Computed values

orthorhombic Mg₃PdIr₂ (Cmmm)
functional: DFT-LDA
remark: doubtful: it includes the strain energy of another functional's geometry
E_form: -0.38 eV/atom

tetragonal AlCd₂AgSe₄ (I-42m)
functional: r²SCAN
E_form: -0.75 eV/atom

tetragonal PbHgCs₂Se₄ (I-4)
functional: r²SCAN
E_form: -0.78 eV/atom

trigonal Cd₂KRbSb₂ (P-3m1)
functional: BEEF-vdW
E_form: -0.41 eV/atom

monoclinic Cd₃PbSe₂S₂ (C2)
functional: DFT-LDA
E_form: -0.51 eV/atom

trigonal VTaN (P31m)
functional: rSCAN
remark: doubtful: it includes the strain energy of another functional's geometry
E_form: -1.02 eV/atom

CaAgIn2 (R3m)
functional: optB88-vdW
E_form: -0.29 eV/atom

orthorhombic Au₆VTa (Cmmm)
functional: AM05
remark: doubtful: it includes the strain energy of another functional's geometry
E_form: 0.02 eV/atom

Pt3TeSOSe3 (Cm)
functional: r²SCAN+rVV10
E_form: -0.40 eV/atom

tetragonal SnMg₄SiO₈ (I-4)
functional: PBEsol+D3(BJ)
remark: doubtful: it includes the strain energy of another functional's geometry
E_form: -2.50 eV/atom

trigonal GaK₂O₂F (P-3m1)
functional: r²SCAN
E_form: -2.15 eV/atom

cubic WScBaNaO₆ (F-43m)
functional: HSE
E_form: -2.80 eV/atom

orthorhombic SnNi₂La₂ (Immm)
functional: optB88-vdW
remark: doubtful: it includes the strain energy of another functional's geometry
E_form: -0.59 eV/atom

triclinic GaInAg₂SeTe₃ (P1)
functional: optPBE-vdW
E_form: -0.29 eV/atom

monoclinic ZnLi₂GeSe₄ (Pc)
functional: vdW-DF3-opt2
remark: doubtful: it includes the strain energy of another functional's geometry
E_form: -0.81 eV/atom

Rh2CuV (Fm-3m)
functional: PET-MAD-S 1.6 (machine-learned potential)
E_form: -0.31 eV/atom